Task: estimate the r2SCAN result for Zr_i in amorphous Cu50Zr50 (seeded in the largest open-volume sites and relaxed, site-averaged) (remark: a learned potential made the glass).
Answer: m_Zr at the local minimum 0 μB and nearest-neighbour distance from Zr at its equilibrium position 2.61 Å